First-principles data

At the r²SCAN with HSE06 band edges level, a niobium atom occupying an indium lattice site (NbIn) in InAl$_3$As$_4$ (indium aluminum arsenide) (P$\bar{4}$3m, #215) (an ordered alloy, in the growth that favours it most, with chemical potentials relative to the elements of -0.8 eV for Nb and 0 eV for In) (remark: not checked against measurements) shows an E$_f$(q = +2, E$_F$ = E$_{VBM}$) of 1.46 eV, an E$_f$(q = +1, E$_F$ = E$_{VBM}$) of 1.72 eV, an E$_f$(q = 0, E$_F$ = E$_{VBM}$) of 2.42 eV, an E$_f$(q = -1, E$_F$ = E$_{VBM}$) of 4.58 eV, an E$_f$(q = -2, E$_F$ = E$_{VBM}$) of 7.22 eV and an energy of defect formation with the Fermi level at the gap centre of 2.42 eV. At the r²SCAN with HSE06 band edges level, a scandium atom occupying a magnesium lattice site (ScMg) in MgZn$_3$Se$_4$ (magnesium zinc selenide) (P$\bar{4}$3m, #215) (an ordered alloy, in the growth that favours it most, with chemical potentials relative to the elements of -2.4 eV for Sc and -1.24 eV for Mg) (remark: not checked against measurements) shows an E$_f$(q = +1, E$_F$ = E$_{VBM}$) of -0.88 eV, an E$_f$(q = -1, E$_F$ = E$_{VBM}$) of 4.74 eV and an energy of defect formation with the Fermi level at the gap centre of 0.44 eV. At the HSE06 level, interstitial P in cristobalite-like GeSe2 (I-42d) (with the pure elements as reservoirs) (remark: a lower state may be missing; not checked against measurements) shows an E$_f$(q = +3, E$_F$ = E$_{VBM}$) of 0.78 eV. At the r²SCAN+rVV10 with HSE06 band edges level, a fluorine atom occupying an antimony lattice site (FSb) in GaAlSb$_2$ (gallium aluminum antimonide) (P$\bar{4}$m2, #115) (an ordered alloy, in the growth that favours it most, with chemical potentials relative to the elements of -5.2 eV for F and -0.41 eV for Sb) (remark: the defect may not keep this charge in a larger cell; an unsure finite-size correction; not checked against measurements) shows an E$_f$(q = -3, E$_F$ = E$_{VBM}$) of 6.22 eV. At the r²SCAN with HSE06 band edges level, a chlorine atom occupying a selenium lattice site (ClSe) in Zn$_4$SeS$_3$ (P$\bar{4}$3m, #215) (an ordered alloy, in the growth that favours it most, with chemical potentials relative to the elements of -2.07 eV for Cl and -1.7 eV for Se) (remark: not checked against measurements) shows an E$_f$(q = +1, E$_F$ = E$_{VBM}$) of -1.32 eV, an E$_f$(q = -1, E$_F$ = E$_{VBM}$) of 4.84 eV and an energy of defect formation with the Fermi level at the gap centre of 0.19 eV. At the HSE06 level, an iridium atom occupying a tantalum lattice site (IrTa) in orthorhombic tantalum(V) nitride (on the 8f site with 6 N neighbours at a mean 2.09 Å, with the pure elements as reservoirs) (remark: an unsure finite-size correction; a hybrid suits this metal reservoir poorly; not checked against measurements) shows an E$_f$(q = +6, E$_F$ = E$_{VBM}$) of 3.11 eV. According to r²SCAN+rVV10 with HSE06 band edges, a platinum atom occupying a zinc lattice site (PtZn) in MgZnSe$_2$ (magnesium zinc selenide) (P$\bar{4}$m2, #115) (an ordered alloy, in the growth that favours it most, with chemical potentials relative to the elements of -0.2 eV for Pt and -1.09 eV for Zn) (remark: the defect may not keep this charge in a larger cell; an unsure finite-size correction; not checked against measurements) has an E$_f$(q = +3, E$_F$ = E$_{VBM}$) of 1.85 eV. At the r²SCAN with HSE06 band edges level, a strontium atom occupying a tungsten lattice site (SrW) in tungsten trioxide (P2$_1$/c, #14) (in the growth that favours it most, with chemical potentials relative to the elements of -6.95 eV for Sr and -5.96 eV for W) (remark: not converged with the cell's size; not checked against measurements) shows an E$_f$(q = +4, E$_F$ = E$_{VBM}$) of 2.86 eV, an E$_f$(q = +3, E$_F$ = E$_{VBM}$) of 3.84 eV, an E$_f$(q = +2, E$_F$ = E$_{VBM}$) of 4.57 eV, an E$_f$(q = +1, E$_F$ = E$_{VBM}$) of 6.46 eV, an E$_f$(q = 0, E$_F$ = E$_{VBM}$) of 7.31 eV and an E$_f$(q = -1, E$_F$ = E$_{VBM}$) of 9.70 eV. At the r²SCAN with HSE06 band edges level, interstitial Fe in Ga7AlAs8 (F-43m) (an ordered alloy, in the growth that favours it most, with chemical potentials relative to the elements of 0 eV for Fe) (remark: a lower state may be missing; not checked against measurements) shows an E$_f$(q = +2, E$_F$ = E$_{VBM}$) of 1.47 eV, an E$_f$(q = +1, E$_F$ = E$_{VBM}$) of 1.59 eV, an E$_f$(q = 0, E$_F$ = E$_{VBM}$) of 2.63 eV and an energy of defect formation with the Fermi level at the gap centre of 2.33 eV. According to r²SCAN+rVV10 with HSE06 band edges, Ba on Sb's site in BiSbTe3 (P2/m) (an ordered alloy, in the growth that favours it most, with chemical potentials relative to the elements of -4.34 eV for Ba and -0.33 eV for Sb) (remark: an unsure finite-size correction; not checked against measurements) has an E$_f$(q = -1, E$_F$ = E$_{VBM}$) of 1.14 eV and an energy of defect formation with the Fermi level at the gap centre of 0.84 eV. At the r²SCAN with HSE06 band edges + a hydrogenic model with r²SCAN's band mass level, a lithium atom occupying a lead lattice site (LiPb) in macedonite (lead titanate) (in the growth that favours it most, with chemical potentials relative to the elements of -3.05 eV for Li and -1.59 eV for Pb) (remark: not checked against measurements) shows an E$_f$(q = 0, E$_F$ = E$_{VBM}$) of 1.72 eV. According to r²SCAN+rVV10 with HSE06 band edges, an iridium atom occupying a magnesium lattice site (IrMg) in Mg$_3$CdTe$_4$ (magnesium cadmium telluride) (P$\bar{4}$3m, #215) (an ordered alloy, in the growth that favours it most, with chemical potentials relative to the elements of 0 eV for Ir and -1.54 eV for Mg) (remark: an unsure finite-size correction; not checked against measurements) has an E$_f$(q = +3, E$_F$ = E$_{VBM}$) of 1.69 eV. At the r²SCAN with HSE06 band edges + a polaron self-interaction correction level, a cadmium atom occupying a hafnium lattice site (CdHf) in HZO (P$\bar{1}$, #2) (an ordered alloy, in the growth that favours it most, with chemical potentials relative to the elements of -1.42 eV for Cd and -9.21 eV for Hf) (remark: not checked against measurements) shows an E$_f$(q = -1, E$_F$ = E$_{VBM}$) of 4.63 eV. According to r²SCAN with HSE06 band edges, a boron atom occupying a selenium lattice site (BSe) in MgZn$_7$Se$_8$ (magnesium zinc selenide) (F$\bar{4}$3m, #216) (an ordered alloy, on the 16e site with 4 Zn neighbours at a mean 2.47 Å, in the growth that favours it most, with chemical potentials relative to the elements of -0.01 eV for B and -1.7 eV for Se) (remark: not checked against measurements) has an E$_f$(q = +3, E$_F$ = E$_{VBM}$) of 1.87 eV, an E$_f$(q = +2, E$_F$ = E$_{VBM}$) of 2.77 eV, an E$_f$(q = +1, E$_F$ = E$_{VBM}$) of 3.54 eV, an E$_f$(q = 0, E$_F$ = E$_{VBM}$) of 4.34 eV, an E$_f$(q = -1, E$_F$ = E$_{VBM}$) of 5.48 eV and an E$_f$(q = -2, E$_F$ = E$_{VBM}$) of 7.37 eV. According to r²SCAN with HSE06 band edges, arsenic in an interstitial position ($\mathrm{As_{i}}$) in rutile titanium dioxide (P4$_2$/mnm, #136) (in the growth that favours it most, with chemical potentials relative to the elements of 0 eV for As) (remark: a lower state may be missing; not checked against measurements) has an E$_f$(q = +3, E$_F$ = E$_{VBM}$) of -4.74 eV. According to r²SCAN with HSE06 band edges, a beryllium atom occupying a magnesium lattice site (BeMg) in normal spinel magnesium aluminate (in the growth that favours it most, with chemical potentials relative to the elements of -0.36 eV for Be and -0.42 eV for Mg) (remark: not checked against measurements) has an E$_f$(q = +2, E$_F$ = E$_{VBM}$) of 0.14 eV, an E$_f$(q = 0, E$_F$ = E$_{VBM}$) of 0.67 eV and an energy of defect formation with the Fermi level at the gap centre of 0.67 eV.